In experiments on Pt3 V1 (Pm-3m), the saturation moment per atom is 0.0253 μB (Cu3Au type, atomically ordered). r2SCAN meta-GGA gives cubic Pt3 V1 (space group No. 221) a total magnetic moment per atom of 0.34 μB per atom. r²SCAN+U predicts that rutile MnF2 (space group P42/mnm) has a total magnetic moment per atom of 0.00 μB per atom. r²SCAN+rVV10 gives PuSe2Br2 (space group P-1) a total magnetic moment per atom of 0.00 μB per atom. Measurements on Fe3Se4 (C2/m) find a saturation moment per atom of 0.0986 μB (ordered NiAs type). r2SCAN meta-GGA predicts that monoclinic triiron tetraselenide (Fe3Se4) (space group No. 12) has a total magnetic moment per atom of 0.00 μB per atom. r2SCAN meta-GGA predicts that tetragonal Cu1 Ir2 O6 (space group No. 136) has a total magnetic moment per atom of 0.00 μB per atom. r2SCAN meta-GGA predicts that orthorhombic Cu2 O5 Sc2 (space group No. 33) has a total magnetic moment per atom of 0.00 μB per atom. r2SCAN meta-GGA predicts that hexagonal Cr1 Mg15 (space group No. 187) has a total magnetic moment per atom of 0.00 μB per atom. r2SCAN meta-GGA predicts that cubic Ba1 Gd2 O4 (space group No. 227) has a total magnetic moment per atom of 0.00 μB per atom.